Within PBEsol+D3(BJ), a neutral Cu interstitial in Zn3Se2Te (P3m1) (24-atom cell) (remark: doubtful) is found to have a cell spin magnetic moment of 0.001 μB and a largest local spin magnetic moment μ_spin of 0.000 μB.
Within r2SCAN+SOC, Ge_{Sb} (site 1 of 4) in In2Ga5P3Sb4 (No. 160) (25% Ge-doped) is found to have a calculated E_LUMO − E_HOMO of 0.000 eV.
Within r²SCAN, Hf_{Zr}× (site 2 of 3) in HfZrCN (No. 156) (36-atom cell, chemical potentials of the pure elements) is found to have a formation energy of -0.07 eV.
Within GGA-PBEsol, Ni substituting for C in C (Fd-3m) (1 in 54) (remark: doubtful: the moment doesn't fit the electron count, so bands are partly filled on this k-mesh) is found to have a cell spin magnetic moment of 0.813 μB and a largest local spin magnetic moment μ_spin of 0.337 μB.
Within GGA-PBEsol, a neutral Ag vacancy (site 5 of 5) in Ag12Zn3Ga (P4/mmm) (32-atom cell, from the pure elements) is found to have a formation energy of 0.69 eV.
La2Ni2O5 (No. 15) was studied in GGA-PBEsol, where its magnetic moment equals 0.15 Bohr magnetons per atom.
As2OS2 (No. 12) was studied in HSE06+D3, where its length of lattice vector a equals 10.59 Å, its b lattice parameter equals 3.841 Å, its c lattice constant equals 9.655 Å, its crystal density equals 3.983 g/cc, its ⟨dNN⟩ equals 2.073 Å and its lattice angle β of the conventional cell equals 102.3 deg.
Within GGA-PBEsol, the KHgSe(001) surface (No. 12) (t_film = 14.5 Å) is found to have a specific surface energy of 0.15 J m-2.
Within HSE06, W substituting for Rh (12-fold site) in Rh2Al5 (P63/mmc) (1 in 8) (remark: doubtful: it includes the strain energy of another functional's geometry) is found to have a substitution energy of 3.76 eV.
Within HSE06, the Li4BaBi2(10-10) surface (No. 166) (t_film = 7.0 Å) (remark: doubtful: the cells may differ in a second way, such as a distortion that only some of them made, so their differences needn't come from the stated change) is found to have a calculated band-gap energy of 0.25 eV.
TiV3O8 (Immm) was studied in GAM, where its magnetic moment equals 0.25 Bohr magnetons per atom.
V_{S}× (site 4 of 7) in Mg2Zn6S7Se (No. 8) (32 atoms/cell) was studied in r²SCAN, where its average outward breathing displacement of the defect's nearest neighbours equals -0.175 Å and its largest displacement magnitude among host-lattice atoms equals 0.643 Å.